Calculated properties

PBE+U run on Eu2CrC4 (space group Ibam) finished: total magnetic moment per atom = 1.53 μB per atom
PBE run on L12 Ni₃Ga finished: total magnetic moment per atom = 0.19 μB per atom; vs measured: Ni3Ga (Pm-3m): saturation moment per atom 0.029 μB (doped with 0.1 at.% Fe; printed per Fe atom, magnetization)
PBE+U run on Cs3Mn2O2F7 (space group C2/c) finished: total magnetic moment per atom = 0.43 μB per atom
PBE+U run on CoTaO₄ (space group I4₁md, #109) finished: total magnetic moment per atom = 0.00 μB per atom
WC run on Cr4AlS8 (space group F-43m), on the lattice of Mo4AlS8 finished: total magnetic moment per atom = 0.72 μB per atom
PBE+U run on Li2MgV3O8 (space group P31c) finished: total magnetic moment per atom = 0.21 μB per atom
PBE run on VFeNi₆ (space group Cmmm, #65) finished: total magnetic moment per atom = 0.59 μB per atom
PBE+D3(BJ) run on W₂TaReS₈ (space group P6̄m2, #187) finished: total magnetic moment per atom = 0.04 μB per atom
PBEsol run on RuFeCSe (space group Pmn21), on the lattice of RuFeCS finished: total magnetic moment per atom = 0.15 μB per atom
PBE+U run on Gd3AgSnTe7 (space group P63) finished: total magnetic moment per atom = 0.00 μB per atom
PBE run on Fe₂NiB₃ (space group Cmcm, #63), biaxially strained by -4.5% in the (001) plane, cell otherwise fixed finished: total magnetic moment per atom = 0.14 μB per atom
PBE run on TiVO4 (space group I-4m2), started as F222 finished: total magnetic moment per atom = 0.17 μB per atom
PBEsol run on VOTe (space group Pmn2₁, #31) finished: total magnetic moment per atom = 0.57 μB per atom
SCAN run on HfVS₄ (space group C2/m, #12), FM finished: total magnetic moment per atom = 0.17 μB per atom
LDA run on fcc nickel finished: total magnetic moment per atom = 0.59 μB per atom; vs measured: saturation moment per atom 0.616 μB (extrapolated to 0 K)
PBE run on NiAg (space group Cmmm, #65) finished: total magnetic moment per atom = 0.13 μB per atom